Formula & Symmetry & Functional & avg. m_h* [m0] \\
\hline
Tl₄I₃Br & #229 & r2SCAN+rVV10, averaged at 300 K & 0.59 \\
SrGeN₂ & #122 & r2SCAN, averaged at 300 K & 1.44 \\
Ca₂BeSi₂O₇ & #113 & r2SCAN, averaged at 300 K & 4.06 \\
MgS & P63/mmc & r2SCAN+rVV10, averaged at 300 K & 0.59 \\